Calculated properties

According to r2SCAN+rVV10//rev-vdW-DF2, the loss of one H atom from adsorbed BH3 to the Mo(110) surface, leaving BH2* and H*, at an oxygen precoverage of 8.0 atoms per nm² (cell cross-section 1.12 nm^2) (remark: the same calculation in rev-vdW-DF2 missed its lab check on clean surfaces' barriers) has an E_a of the reverse step, with the products adsorbed apart as the reference of 0.48 eV and a ΔE_TS relative to the clean surface (gas-phase reference for both) of 0.83 eV.